Calculated properties

SiO2 in P-1, Pb substituting for Si (site 2 of 2), 1 in 12 / PET-OMat-S (machine-learned potential) / ΔE_sub: 7.50 eV
monoclinic Ge7S2Se2Te3 in Cm, No. 8, point defect Sb_Ge (site 6 of 7), site fraction 1/28 / r2SCAN+SOC (remark: doubtful: it includes the strain energy of another functional's geometry) / ΔE_sub: 0.79 eV
trigonal Hf3S5Te in P3m1, No. 156, point defect Cl_S (site 3 of 5), site fraction 1/20 / rVV10 / ΔE_sub: 0.05 eV
Sr2AlNbO6 in Fm-3m, Ru substituting for Al, 1 in 4 / PBEsol / ΔE_sub: 6.10 eV
In5GaSe6 in P3m1, Si substituting for In (site 2 of 5), 1 in 20 / r2SCAN+rVV10 / ΔE_sub: 1.99 eV
tetragonal NbNi2Si2 in I4/mmm, No. 139, point defect Al_Ni, site fraction 1/10 / r2SCAN / ΔE_sub: 0.98 eV
tetragonal Al7La2Mg in P-4m2, No. 115, point defect Si_Al (site 2 of 5), site fraction 1/28 / r2SCAN / ΔE_sub: 0.49 eV
LN-type O3TiZn, point defect In_Zn, site fraction 1/8 / HSE06 (remark: doubtful: it includes the strain energy of another functional's geometry) / ΔE_sub: 1.73 eV
trigonal ordered In0.375Ga0.625Se0.625S0.375 in P3m1, No. 156, point defect As_Se (site 5 of 5), site fraction 1/15 / PET-OMat-S+D3(BJ) (machine-learned potential) / ΔE_sub: 1.77 eV
K3AuSn4 in Pmmn, Bi substituting for Sn (site 2 of 2), 1 in 16 / r2SCAN+rVV10 / ΔE_sub: 0.16 eV
rhombohedral As3Te4Y8Zn in R-3m, No. 166, point defect Al_As, site fraction 1/6 / PET-OMat-S (machine-learned potential) / ΔE_sub: 2.99 eV
SeTeZr, point defect Bi_Se in a sheet, site fraction 1/12 / MS-PBEl (remark: doubtful: it includes the strain energy of another functional's geometry) / ΔE_sub: 2.34 eV
monoclinic AlCa6Mg5 in C2/m, No. 12, point defect Zn_Mg (site 1 of 3), site fraction 1/10 / r2SCAN (remark: doubtful: it includes the strain energy of another functional's geometry) / ΔE_sub: -0.20 eV
hcp Ni in P63/mmc, No. 194, point defect Mn_Ni, site fraction 1/36 / r2SCAN / ΔE_sub: -0.85 eV
cubic Pd7Rh in Fm-3m, No. 225, point defect Pt_Rh, site fraction 1/4 / PBEsol / ΔE_sub: -0.44 eV
Cu3SbSe4 in I-42m, Ir substituting for Sb, 1 in 4 / r2SCAN / ΔE_sub: 0.72 eV
orthorhombic ordered ZrBr0.5Cl2.5 in Amm2, No. 38, point defect Te_Br, site fraction 1/4 / PET-OMat-S (machine-learned potential) (remark: doubtful: it includes the strain energy of another functional's geometry) / ΔE_sub: 1.04 eV
MgO3Si post-perovskite in Cmcm, No. 63, point defect Ir_Mg, site fraction 1/6 / LAK (remark: doubtful: it includes the strain energy of another functional's geometry) / ΔE_sub: 8.44 eV
rhombohedral ordered Ga0.8Al0.2P0.6As0.4 in R3m, No. 160, point defect Si_Ga (site 1 of 4), site fraction 1/16 / HSE06 (remark: doubtful: it includes the strain energy of another functional's geometry) / ΔE_sub: 1.79 eV
triclinic Al5InP4Sb2 in P1, No. 1, point defect Te_P (site 2 of 4), site fraction 1/12 / TM (remark: doubtful: it includes the strain energy of another functional's geometry) / ΔE_sub: 1.04 eV
orthorhombic B4Ta3 in Immm, No. 71, point defect Pb_Ta (7-fold site), site fraction 1/15 / PBEsol / ΔE_sub: 7.05 eV
rhombohedral C4Hf4NZr in R3m, No. 160, point defect Ti_Zr, site fraction 1/4 / HSE06 / ΔE_sub: 0.54 eV
rhombohedral Pt3Se4Te2 in R3, No. 146, point defect Br_Te (site 2 of 2), site fraction 1/8 / LDA (remark: doubtful: it includes the strain energy of another functional's geometry) / ΔE_sub: -0.02 eV
monoclinic ordered ZnSnP0.5Sb1.5 in C2, No. 5, point defect Ga_Sn, site fraction 1/8 / r2SCAN-L (remark: doubtful: it includes the strain energy of another functional's geometry) / ΔE_sub: -0.18 eV